Compound & Symmetry & System & Theory & Remark & Result \\
\hline
otherwise H-covered Ge(001)-2×1 & - & reaction SiH2CH3* + H* → SiH2* + CH4(g) (elimination from an adsorbed fragment; the group's CH3 leaves with the other site's H) at neighbouring atoms of two dimers in one row (Ge-SiH2CH3 and Ge-H), 2.56 nm² cell & rev-vdW-DF2//r²SCAN+rVV10 & not checked against measurements; a state with two lone dangling bonds may have a lower, spin-polarized form; its electronic state is in doubt; other bonds change too; the path's product lies well above the lowest & E$_{rxn}$ to fully separated products 1.25 eV; energy required to desorb the gaseous product 0.32 eV \\
TiSi2 & Cmcm & N trapped at a vacancy of Si, the lowest of the inequivalent Si sites, N next to 3 Si and 2 Ti, including the vacancy's formation, N taken from N2 gas, removed Si referred to the pure element & PBEsol on rescaled r²SCAN geometries & not checked against measurements & E$_{sol}$ (no ZPE) 1.47 eV; solution energy including r2SCAN zero-point energy 1.50 eV \\
rutile GeO$_2$ & P4$_2$/mnm & V$_{O}$–N$_{O}$ center, charge 0, spin 1/2, about C2v symmetry, nucleus: O with 3 Ge at 1.87 to 1.93 Å, 1.87 Å from the atom with the most spin, mean of 4 alike & HSE06 & this charge is never the stable one & p-orbital spin population in the atom's PAW sphere 0.025 electrons \\
gaseous Ni(CH3N(CH3)NH)Cl & - & - & ωB97M-V//ωB97X-D3(BJ) & a ground state's spin is unsure & singlet–triplet energy difference (singlet minus triplet) 2.1 kJ/mol \\
bixbyite In$_2$O$_3$ & Ia$\bar{3}$ & point defect Se$_{O}$, total magnetic moment 0 μB for q = +2 and 1 μB for q = +1 & HSE06 & one charge is never the lowest (negative U) & trap level E$_t$ − E$_v$ (2+/+) 2.00 eV; trap depth E$_c$ − E$_t$ (2+/+) 0.60 eV \\
NiCl$_2$(10$\bar{1}$4) with a single NiCl$_2$ unit added & - & reaction Ni* + 2 Cl* + 2 NMe3(g) → NiCl2(NMe3)2(g) at the added Ni atom (originally bonded to 4 Cl), 1.44 nm² supercell & r²SCAN+rVV10 & not checked against measurements & energy change of the overall reaction per etched atom -1.24 eV \\
cubic GaP & - & point defect As$_{Ga}$, charge -1, spin 1/2, about C3v symmetry, nucleus: P with 4 Ga at 2.36 to 2.37 Å, 3.68 Å from the atom with the most spin, mean of 3 alike & HSE06 & - & spin-up minus spin-down electron count in the atom's Voronoi cell 0.005 electrons; local s-channel spin population (PAW-sphere projection) 0.001 electrons; p-orbital spin population in the atom's PAW sphere 0.001 electrons \\
zinc-blende CdTe & - & point defect H$_{i}$, total magnetic moment 1 μB for q = 0 and 0 μB for q = -1 & HISS & one charge is never the lowest (negative U); one vibration describes it poorly; such values missed their lab check & Huang–Rhys factor on the q = 0 potential energy surface, starting from the q = -1 structure 68; effective phonon energy ħΩ in charge state 0, along the 0/-1 configuration coordinate 13 meV; effective phonon energy ħΩ in charge state -1, along the 0/-1 configuration coordinate 15 meV; emission bandwidth at 0 K for hole capture by a center of charge -1 0.10 eV \\
conversion of aqueous [In(C$_5$H$_7$O$_2$)(H$_2$O)$_4$]²⁺ to [In(C$_5$H$_7$O$_2$)$_2$(H$_2$O)$_2$]⁺ with uptake of one C$_5$H$_7$O$_2$⁻ and loss of 2 H$_2$O & - & ligand, in any protonation state: acetylacetonate & r²SCAN-D4/SMD//B3LYP-D4 with no outer waters & the same calculation in ωB97M-V/SMD missed its lab check; the method's mean absolute error on like measurements is 10.1 log units; a structure keeps a stray imaginary mode & log₁₀ K$_{bind}$ (25 °C) 17.2 \\
adsorbed SiH$_3$N(CH$_3$)$_2$ on NiSi(111) (mixed Ni/Si termination, PF$_3$ precoverage 2.6 nm⁻²) & - & supercell area of 1.16 nm² & RPBE//rev-vdW-DF2 & the same calculation in rev-vdW-DF2 missed its lab check on clean surfaces; the layer rearranges into a higher form than its reference, and a lower one may exist; an adsorbed state may be short-lived; it may split as it lands; it binds differently on the clean surface & adsorption energy difference from the bare surface (positive if weaker) 0.49 eV \\
cleavage of the Zn–Se bond by aqueous OH⁻ in the Zn(OH)(H$_2$O)$_2$-SeH cluster model of ZnSe & - & reactants plus 3 explicit H2O, etchant conc. 1 M, hydrolysis route & LC-ωPBE-D3(BJ)/SMD//B3LYP-D4 & this method missed its lab check; the change with temperature is unreliable; the metal has fewer neighbors than in many solids, so may react far more easily than its film; the metal may hold too few waters; ωB97M-V's barriers on metals are below measured ones & common logarithm of the transition-state theory (TST) rate per bond per second in 1 molar etchant at 80 °C 6.2 \\
OH-terminated α-cristobalite SiO$_2$(101) bearing 4.9 single Si–OH groups per square nanometer & - & C atom (in C8H24GeO2SbSi2; bonded to 3 H and O; one of 2 alike) of the adsorbed product of the step O-Ge(OMe)3* + Sb(SiMe3)3 → O-Ge(OMe)2(Sb(SiMe3)2)* + SiMe3(OMe) (earlier: Ge(OMe)4 binds at O-H and loses OMe as MeOH), adsorbed at a surface density of 0.61 × 10¹⁴ per cm² & r²SCAN ΔSCF on r²SCAN+rVV10 geometries & not checked against measurements; the product may have lower forms & initial-state part of the C 1s shift (relative to C bonded to 3 H and O in gaseous Ge(OMe)4) 0.73 eV \\
monoclinic HfO$_2$($\bar{1}$11) hydroxylated to 2.3 bridged and 2.3 terminal OH groups/nm² & - & C atom (in C8H10O2Ru; bonded to 3 H and C; one of 2 alike) of the adsorbed product of the step Ru(dmbd)(CO)3 → Ru(dmbd)(CO)2* + CO (dmbd = 2,3-dimethylbutadiene), adsorbed at a surface density of 0.76 × 10¹⁴ per cm² & r²SCAN ΔSCF on r²SCAN+rVV10 geometries & not checked against measurements; the product may have lower forms & core-level C 1s binding-energy shift (relative to C bonded to 3 H and C in gaseous Ru(dmbd)(CO)3) -1.15 eV; initial-state part of the C 1s shift (relative to C bonded to 3 H and C in gaseous Ru(dmbd)(CO)3) -0.13 eV; final-state (screening) part of the C 1s shift (relative to C bonded to 3 H and C in gaseous Ru(dmbd)(CO)3) -1.02 eV \\
HfZrO4 & P-1 & Cd on Zr's site, an ordered alloy & DD-RSH-CAM & this charge state isn't settled & nearest-neighbor Cd-O distance (charge state +2) 2.13 Å; magnitude of the Cd displacement from its lattice site for defect charge +2 0.29 Å \\
bare Al(111) & - & one impact of a neutral 25 eV Ar atom, incident along the normal, aimed at a point 0.1 Å from the highest Al atom, on a line that passes 0.10 Å from Al at the top and 1.54 Å from Al 2.5 Å below the top, slab at 0 K, depths below the host's highest atom, negative above it & r²SCAN molecular dynamics & one trajectory, not a mean & potential energy change at 326.1 fs 6.00 eV \\
initially clean Mo(211) after adsorption of 2.1 N atoms per nm² & - & 0.97 nm² supercell & r²SCAN+rVV10 & its electronic state is in doubt; r2SCAN+rVV10's magnetism here may be an artefact & mean net atomic charge (Bader) before modification, surface Mo that gains 1 added N neighbours -0.03 e; avg. Bader partial charge, surface Mo carrying 1 added N, after modification 0.33 e; avg. Mo-Mo back bond length, surface before modification, intact bonds, surface Mo with 1 added N 2.685 Å; mean bond distance from surface Mo carrying 1 added N to its back-bonded Mo neighbors, intact bonds, after modification 2.741 Å \\
amorphous In-Zn-O with In:Zn = 1:3 & - & O atom (bonded to 2 In and 2 Zn; 2.63 Å from the defect) at an O vacancy (charge +2; the missing O was bonded to 1 In and 3 Zn; nearest metals Zn at 2.4 Å, In at 2.4 Å, Zn at 2.5 Å, Zn at 2.7 Å and Zn at 2.9 Å) & LAK on r²SCAN geometries & such values missed their lab check; a learned potential made the glass & ¹⁷O NMR quadrupolar coupling parameter C_Q 4.51 MHz \\
GaN (10$\bar{1}$0) slab with every top Ga bonded to one OH and every top N to one H, after swapping 1.0 OH/nm² for Cl & - & reaction OH(surface) + HCl(g) → Cl(surface) + H2O(g), 0.99 nm² supercell & RPBE//r²SCAN+rVV10 & not checked against measurements & mean reaction energy between zero coverage and this coverage -0.45 eV \\
In-Ga-Zn oxide (amorphous, 1:3:2 metal atomic ratio) & - & O atom (bonded to 1 In and 2 Ga; 3.26 Å from the defect) at an O vacancy with one H 3.6 Å away (charge -1; as H on metal; the missing O was bonded to 1 Ga and 3 Zn; the metals nearest to the vacant site are Zn at 1.2 Å, Ga at 1.6 Å, Zn at 2.4 Å, Ga at 3.0 Å and Ga at 3.5 Å) & LAK on r²SCAN geometries & such values missed their lab check; a learned potential made the glass; metals trap two of the electrons, and in HSE06 such forms are almost never as stable as charge +1 & ¹⁷O NMR quadrupolar coupling parameter C_Q 5.25 MHz \\
gas-phase conversion of Mo(CH$_2$CHCH$_2$)$_4$ to Mo(CH$_2$CHCH$_2$)$_3$I via protonolysis by HI with release of CH$_3$CHCH$_2$ & - & - & ωB97X-D3(BJ) & - & S(TS) − ΣS(isolated starting reactants) at 298 K and 1 bar for step 1 of 2 on the singlet path -128.1 J/(mol K); ZPE correction to the TS enthalpy relative to the isolated reactants (singlet surface, step 1 of 2) 1.4 kJ/mol \\
the reaction SiH3CH3* → CH3* + SiH3* on Si-terminated tetragonal WSi2(112) precovered with 16.9 F per nm² & - & 1.24 nm² cell & harmonic transition-state theory on r²SCAN+rVV10//rev-vdW-DF2 & the same calculation in rev-vdW-DF2 missed its lab check on clean surfaces' barriers; the layer has a lower arrangement that the search missed; the barrier may be too high, as the path starts above the reactants' lowest state; the surface itself rearranges; counts from the reactant's rearranged layer; the top may be too high, as its layer is in a higher form than the reactant's; may include a further rebuilding of the surface; only an estimate, as no saddle converged & log10(reaction probability per collision from the gas) at 300 °C, site blocking by the layer ignored -54.9 \\
GaSb & F$\bar{4}$3m & stretched equally in all directions within (100), thickness unconstrained & RPBE & - & mean in-plane Cauchy stress at a biaxial strain of 0.8% 0.55 GPa; mean in-plane Cauchy stress at a biaxial strain of 2% 1.33 GPa; mean in-plane Cauchy stress at a biaxial strain of 4% 2.48 GPa; mean in-plane Cauchy stress at a biaxial strain of 6% 3.44 GPa; mean in-plane Cauchy stress at a biaxial strain of 8% 4.21 GPa; mean in-plane Cauchy stress at a biaxial strain of 10% 4.85 GPa \\
amorphous CaMgSi$_2$O$_6$ network & - & reaction Mg-O + NH3 → Mg-NH2 + H-O of one molecule with one Mg-O bond, average of 3 typical bonds & r²SCAN+rVV10 & barely checked against measurements; a learned potential made the glass; probably about 0.2 eV too low, to judge by coupled cluster on molecules; the search is unsure in glasses with a metal; many such bonds gave no path; at some sites the attacked bond doesn't fully break; at some sites the product is barely a minimum & energy of the transition state with respect to the separated reactants (free molecule and glass) 1.70 eV \\
clean Si$_{0.5}$Ge$_{0.5}$(001)-(2×1) at the in-plane lattice constant of Si (−2.0% strain) & - & reaction AsH3(g) → AsH2* + H* (dissociative adsorption; AsH2 goes to the Si atom and H to the Ge atom) at the two atoms of one dimer (bare Si and bare Ge), 2.36 nm² supercell & RPBE//r²SCAN+rVV10 & not checked against measurements; one random arrangement of the alloy & adsorption energy before reaction, E(adsorbed) − E(separated) -0.36 eV; E$_{rxn}$ (product vs. separated reactants) -1.24 eV \\